compound & symmetry & functional & result \\
\hline
CsHg2AlS4 & I222 & r2SCAN+rVV10 & occupation n_5p per Cs atom 6.0; occupied Cs 5p band centre relative to the VBM -6.79 eV; occupation n_5d per Hg atom 9.9; occupied Hg 5d band centre relative to the VBM -6.24 eV; occupation n_3p per Al atom 1.7; occupation n_3p per S atom 4.9 \\
monoclinic La$_{6}$IrPt$_{2}$Br$_{3}$ & No. 12 & r2SCAN+rVV10 & occupation n_5d per Pt atom 8.8; centroid of the occupied Pt 5d PDOS (E$_{F}$ = 0) -4.03 eV; occupation n_4p per Br atom 5.4; centroid of the occupied Br 4p PDOS (E$_{F}$ = 0) -5.92 eV \\
rhombohedral NaTlAg$_{2}$Cl$_{6}$ & No. 146 & r2SCAN+rVV10 & occupation n_6s per Tl atom 1.1; occupied Tl 6s band centre relative to the VBM -6.94 eV; occupation n_6p per Tl atom 1.3; occupation n_4d per Ag atom 9.9; occupied Ag 4d band centre relative to the VBM -1.77 eV; occupation n_3p per Cl atom 5.5 \\
cubic AgCdCr$_{4}$Se$_{8}$ & No. 216 & DFT (r2SCAN) & fractional change in magnetic moment per fractional change in volume 0.56; modulus of hydrostatic compression 71.8 GPa \\
tetragonal YCr$_{2}$Si$_{2}$C & No. 123 & DFT (r2SCAN) & V$_{zz}$ at the Y nucleus -3.34 ×10²¹ V/m²; η of the EFG at Y 0.00; V$_{zz}$ at the Cr nucleus -5.47 ×10²¹ V/m²; η of the EFG at Cr 0.70; Cr quadrupolar coupling constant C$_{Q}$ (absolute value) 19.8 MHz; maximum chromium nuclear quadrupole resonance (NQR) frequency 10.7 MHz \\
tetragonal LaNi$_{9}$Si$_{4}$ & No. 140 & DFT (r2SCAN) & bulk modulus B 193 GPa \\
B9NZn & R-3m & DFT (r2SCAN) & calculated band gap E$_{g}$ 0.76 eV \\
C36 TaZn2 & P63/mmc & DFT (r2SCAN) & E$_{form}$ -0.16 eV per atom \\